Computed values

rev-vdW-DF2 predicts that Ni(acac)2 adsorbed on Al/Ni-terminated NiAl(110) precovered with 4.9 C2H5 per nm² (1.64 nm² cell, acac: acetylacetonate) has a maximum C–C bond distance in the adsorbate of 1.51 Å, a r(Ni–O) within the adsorbate of 1.84 Å and a r(C–O) within the adsorbate of 1.28 Å.